According to DFT-PBEsol, ZrPt4Au4 (space group I4/mmm) has a formation energy from the elements of -0.34 eV per atom.

At the DFT-r2SCAN level, a neutral magnesium-on-silver antisite (MgAg) in CsMgAgS2 (space group Cmme) (30-atom host supercell) shows an average outward breathing displacement of the defect's nearest neighbours of 0.091 angstrom and a largest host-atom relaxation distance of 0.097 angstrom.

At the DFT-PBEsol level, the neutral oxygen vacancy (Vac(O)) (site 8 of 12) in V5O12 (space group P1) (34-atom supercell, O-rich conditions) shows a formation energy of 2.98 eV.

According to r²SCAN+D3(BJ)-ATM, the (100) surface of Fr2HgF2Cl2 (space group I4/mmm) (9.9 Å film) has a specific surface energy of 0.26 J m-2.

At the DFT-PBEsol level, indium substituting for aluminum (InAl) (6-fold site) in Cu2Al3 (space group P-3m1) (substitution level 1/18) shows a density of electronic states g(E) within roughly 0.4 eV on either side of the Fermi level of 0.270 states/eV per atom.

At the DFT-HSE06 level, the (311) surface of palladium (8.2 Å slab) shows a density of electronic states g(E) within roughly 0.2 eV on either side of the Fermi level of 1.083 states/eV per atom.

At the rVV10 level, Ag substituting for In in CsCl-type RhIn (space group Pm-3m) (1 in 16) shows a density of electronic states g(E) within roughly 0.4 eV on either side of the Fermi level of 0.431 states/eV per atom.

At the DFT-PBEsol level, the (010) surface of CuPS (space group Pnma) (8.8 Å slab) shows an electron work function of 5.04 eV.

According to DFT (LDA), the (010) surface of HgZnS2 (space group Pna21) (7.9 Å film) has a calculated minimum direct band gap of 1.553 eV.

According to r²SCAN0, a neutral selenium-on-tellurium antisite (SeTe) (next to 2 Cd and 2 Zn) in CdZn3Se2Te2 (space group Amm2) (32-atom host supercell) has a calculated largest Eg near the Fermi energy of 2.565 eV and a calculated energy of the lowest unoccupied state relative to the highest occupied state of 2.565 eV.

According to DFT-PBEsol, a slab model of the (001) surface of strontium monosulfide (ca. 15 Å thick) has an EA of 2.23 eV.

At the HSEsol level, the (11-20) surface of BeZnS2 (space group Cm) (3.6 Å slab) shows a calculated bandgap of 4.83 eV.

At the DFT-r2SCAN level, the (001) surface of strontium nitride fluoride (space group Fd-3m) (5.3 Å slab) shows a calculated bandgap of 0.85 eV.

At the r²SCAN+D3(BJ) level, the (11-20) surface of RbPtO6I (space group P312) (10.4 Å film) shows a specific surface energy of 1.12 J m-2.

According to HISS, YPt2Ge (space group Pnma) has a density of electronic states g(E) within roughly 0.4 eV on either side of the Fermi level of 0.264 states/eV per atom.

At the DFT (LDA) level, boron substituting for tin (BSn) in dicalcium stannate (space group Pbam) (substitution level 1/4) shows a M_tot per cell of 1 μ_B and a maximum atom-resolved spin moment of 0.518 μ_B.